the reaction Ru(cymene)(chd)* → Ru(cyclo[CH2CHCHCHCHCH])(cymene)* + H* on Ru(0001) precovered with 0.6 cymene per nm², 1.59 nm² cell, chd: 1,3-cyclohexadiene, cymene: p-cymene
functional: r²SCAN+rVV10//rev-vdW-DF2
remark: the same calculation in rev-vdW-DF2 missed its lab check on clean surfaces' barriers
reaction barrier measured from the adsorbed reactant: 1.02 eV
ETS(covered) − ETS(clean), both relative to the gas phase: 0.52 eV